Computed values

formula & system & theory & IAO-derived charge on the indium atom [e] & mean intrinsic atomic orbital charge per malonate ligand [e] \\
\hline
[In(C$_{3}$H$_{2}$O$_{4}$)$_{3}$]3- in aqueous media & octahedral, singlet, ligand bound by 6 carboxyl O; ligand, in any protonation state: malonate & ωB97M-V/SMD//B3LYP-D4 with no outer waters & 1.49 & -1.50 \\